Computed values

Compound; Case; Theory; Remark; C_Q (e²qQ/h) of ¹⁷O [MHz]; η_Q
amorphous InGaZnO4 with a low mass density of 5.24 g cm⁻³; "O atom (bonded to 1 In, 1 Ga and 1 Zn; 3.82 Å from the defect) at interstitial H (charge -1; as a hydroxyl; nearest metals Ga at 2.3 Å, Zn at 2.6 Å, Ga at 2.7 Å, Ga at 3.0 Å and In at 3.6 Å)"; r2SCAN; "such values missed their lab check; a learned potential made the glass; metals trap two of the electrons, and in HSE06 such forms are almost never as stable as charge +1; the sign means little, as η is near 1"; 4.46; 0.91